Calculated properties

## GaCl2(hfac)(g) → GaCl2(g) + hfac(g), hfac: hexafluoroacetylacetonato
ωB97M-V//ωB97X-D3(BJ) results
remark: not checked against measurements
bond dissociation energy at 0 K: 4.37 eV

## gas-phase dissociation Cu(OH)(iPr-amd) → Cu(iPr-amd) + OH, iPr-amd: N,N'-diisopropylacetamidinato
ωB97M-V//ωB97X-D3(BJ) results
remark: not checked against measurements
bond dissociation energy at 0 K: 3.17 eV

## the gas-phase dissociation MnCp(CO)2(PH3) → Mn(CO)2(PH3) + Cp
B2GP-PLYP-D3(BJ)//ωB97X-D3(BJ) results
remark: not checked against measurements; the double hybrid and the other functionals disagree; spin-contaminated
bond dissociation energy at 0 K: 6.57 eV

## gas-phase dissociation GeCl2(OiPr) → GeCl2 + OiPr
CCSD(T)//ωB97X-D3(BJ) results
remark: not checked against measurements
bond dissociation energy at 0 K: 1.88 eV

## gas-phase dissociation BMe2(dmp) → BMe2 + dmp, dmp: 3-dimethylaminopropyl
PBE0-D3(BJ)//ωB97X-D3(BJ) results
remark: not checked against measurements
bond dissociation energy at 0 K: 4.73 eV

## O atom loss from gaseous ReOF5 to form ReF5
CCSD(T)//ωB97X-D3(BJ) results
remark: not checked against measurements; some of this molecule's thresholds have a large triples correction
bond dissociation energy at 0 K: 5.07 eV

## gas-phase dissociation GeCl2(NHMe2) → GeCl(NHMe2) + Cl
CCSD(T)//ωB97X-D3(BJ) results
remark: not checked against measurements
bond dissociation energy at 0 K: 4.16 eV

## gas-phase dissociation Si(CH2tBu)Cl3 → SiCl3 + CH2tBu
CCSD(T)//ωB97X-D3(BJ) results
remark: not checked against measurements
bond dissociation energy at 0 K: 3.91 eV

## gas-phase dissociation NbHEt4 → NbHEt3 + C2H5
PBE0-D3(BJ)//ωB97X-D3(BJ) results
remark: not checked against measurements
bond dissociation energy at 0 K: 1.84 eV

## gas-phase dissociation Fe(CO)3(py) → Fe(CO)2(py) + CO, py: pyridine
r2SCAN-D4//ωB97X-D3(BJ) results
remark: not checked against measurements
bond dissociation energy at 0 K: 1.74 eV

## the gas-phase dissociation BMe3(NHMe2) → BMe3 + HNMe2
B2GP-PLYP-D3(BJ)//ωB97X-D3(BJ) results
remark: not checked against measurements
bond dissociation energy at 0 K: 0.72 eV

## gas-phase dissociation TiCl3(dmp) → TiCl2(dmp) + Cl, dmp: 3-dimethylaminopropyl
PBE0-D3(BJ)//ωB97X-D3(BJ) results
remark: not checked against measurements
bond dissociation energy at 0 K: 3.56 eV

## gas-phase dissociation S(OtBu)2 → S(OtBu) + OtBu
ωB97M-V//ωB97X-D3(BJ) results
remark: not checked against measurements
bond dissociation energy at 0 K: 2.80 eV

## gas-phase dissociation HiPr-fmd → iPr-fmd + H, parent molecule: N,N'-diisopropylformamidine
CCSD(T)//ωB97X-D3(BJ) results
remark: not checked against measurements
bond dissociation energy at 0 K: 4.08 eV

## gas-phase dissociation Ru(vtms)(CO)4 → Ru(CO)4 + SiMe3(vinyl), vtms: vinyltrimethylsilane
B2GP-PLYP-D3(BJ)//ωB97X-D3(BJ) results
remark: not checked against measurements
bond dissociation energy at 0 K: 1.38 eV

## the gas-phase dissociation Zr(OMe)4(OMe2) → Zr(OMe)4 + Me2O
r2SCAN-D4//ωB97X-D3(BJ) results
remark: not checked against measurements
bond dissociation energy at 0 K: 0.45 eV